Simulation summary

Crystal; Symmetry; Theory; Remark; Result
Ta3Rh4Pd; Pmma; r²SCAN; -; "optical reflectivity R at 450 nm 57 %; optical reflectivity R at 550 nm 58 %; optical reflectivity R at 633 nm 58 %; optical reflectivity R at 650 nm 58 %"
FeScO₂Cl₂; Pmm2, No. 25; r²SCAN+U+rVV10; -; "dNN(Fe–O) 2.01 Å; dNN(Sc–O) 2.03 Å; dNN(Fe–Cl) 2.39 Å; dNN(Sc–Cl) 2.49 Å"
CoFe₅(PO₄)₆; R3, No. 146; r²SCAN+U shifted to the HSE06 gap; -; "photon energy at which the direct absorption coefficient reaches 1 μm⁻¹ 2.99 eV; calculated absorption onset energy minus bandgap 0.05 eV; photon energy at which the direct absorption coefficient reaches 10 μm⁻¹ 3.11 eV; α at 589 nm (direct transitions only) 0.00 per μm; ideal solar cell efficiency for a 0.5 μm thick absorber with direct absorption only 4.6 %"
ordered CdTe₀.₅Se₀.₂₅S₀.₂₅; I-42m, No. 121; HSE; -; "calculated Eg^dir 1.38 eV; calculated fundamental gap including spin–orbit effects 1.14 eV; calculated smallest direct gap including spin–orbit coupling (SOC) 1.14 eV"
LiMn₂O₄; C2/m, No. 12; r²SCAN+U; -; me* 0.97 m₀
Gd₃UO₇; P-1, No. 2; r²SCAN+U shifted to the HSE06 gap; -; "index of refraction at 589 nm almost perpendicular to the ab-plane 2.04; refractive index for 589 nm light polarised at an angle of 27° to the b-axis 2.09; index of refraction at 18° to the a-axis for a wavelength of 589 nm 2.13"
Rb₂Ba₂NpO₆; C2/m, No. 12; r²SCAN; -; "energy offset ΔE to the next same-spin valence band 0.84 eV; depth of the opposite-spin valence-band top below the VBM 0.80 eV"
MgNiCm₂O₆; R-3, No. 148; r²SCAN+U; -; "m*_DOS (electrons) 4.4 m₀; 300 K effective density of conduction-band states NC 2.3e+20 cm⁻³; splitting between the lowest CB and the next like-spin CB 0.45 eV; effective mass of holes 3.3 m₀; hole DOS mass mdh 9.3 m₀; valence band effective density of states Nv at 300 K 7.1e+20 cm⁻³"
Na2UPo3; C2/m; r²SCAN+rVV10; -; DOS at the Fermi level 0.20 per eV per atom
Hf₂Zr₃Ni₂; C2/m, No. 12; r²SCAN; -; "optical reflectivity R at 450 nm 55 %; optical reflectivity R at 550 nm 57 %; optical reflectivity R at 633 nm 56 %; optical reflectivity R at 650 nm 57 %"
Sr₄PdPt; P4/mmm, No. 123; r²SCAN; -; "EFG tensor eigenvalue Vzz for Sr 0.44 ×10²¹ V/m²; Sr-site field-gradient asymmetry parameter 0.87; unsigned quadrupole coupling constant (QCC) of Sr 3.25 MHz; highest NQR transition frequency for Sr 0.508 MHz; EFG tensor eigenvalue Vzz for Pd 0.32 ×10²¹ V/m²; Pd-site field-gradient asymmetry parameter 0.00"
Ba₂Zn₃Ge; Fmmm, No. 69; r²SCAN; -; "imaginary part of the interband dielectric function at 0.5 eV 52; imaginary part of the interband dielectric function at 0.75 eV 52; imaginary part of the interband dielectric function at 1 eV 29; imaginary part of the interband dielectric function at 1.25 eV 25; imaginary part of the interband dielectric function at 1.5 eV 18; imaginary part of the interband dielectric function at 2 eV 11"
Ca₃C₃Se; Cmmm, No. 65; r²SCAN; -; "avg. Bader vol. (Ca) 14.6 Å3; avg. Bader vol. (C) 20.4 Å3; avg. Bader vol. (Se) 42.2 Å3"
B2 RuGa; Pm-3m; r²SCAN; -; "small-sphere absorption in water over the 400–700 nm range 21 μm²/μm³; small-sphere absorption in water over the 700–1350 nm range 7.2 μm²/μm³"
TiMnCo₂Pt₂Al₂; P-4m2, No. 115; r²SCAN; -; "unscreened Drude ħω_p 3.42 eV; smallest principal Drude plasma energy ħω_p 3.06 eV; position of the lowest plasmon resonance 17.52 eV; solar absorptance αs (opaque) 51 %; light transmittance τv of a 10 nm layer 17 %; spectral width of the hyperbolic regime 0.00 eV"
SrPdAu2Ge; Imm2; r²SCAN; metallic, and in good metals electrons carry most of the heat; "κe (Wiedemann–Franz, 300 K) 23 W m-1 K-1; ratio of bulk to shear moduli (K/G) 4.21; longitudinal wave velocity 3.30 km/s; transverse acoustic velocity 1.40 km/s; Debye-averaged speed of sound 1.58 km/s; Debye temperature 171 K; κL,min 0.45 W m-1 K-1"